DFT results

At the MEAM (force field) level, Co2Cu (C2/m) shows a GH of 69.58 GPa, an E_VRH of 183.9 GPa, a VRH Poisson's ratio of 0.322, a polycrystalline longitudinal sound velocity of 5.502 km s⁻¹, a polycrystalline transverse sound velocity of 2.820 km s⁻¹ and an elastic Debye temperature θD of 416.9 K.